{"formula": "RbSbTe2", "sg": "R-3m, #166", "xc": "r2SCAN+rVV10", "−ΔE_rxn for O2 uptake [eV per molecule]": 4.58, "first-step gravimetric O2 capacity [%]": 2.5}
{"formula": "Zn2CaP2", "sg": "P-3m1, #164", "xc": "r2SCAN meta-GGA", "−ΔE_rxn for O2 uptake [eV per molecule]": 7.71, "first-step gravimetric O2 capacity [%]": 18.3}
{"formula": "Au2HgSe2", "sg": "C2/c, #15", "xc": "r2SCAN+rVV10", "remark": "the crystal is unstable", "−ΔE_rxn for O2 uptake [eV per molecule]": 2.51}
{"formula": "C4N6", "sg": "Cmce, #64", "xc": "r2SCAN+rVV10", "remark": "the crystal is unstable", "−ΔE_rxn for O2 uptake [eV per molecule]": 5.86}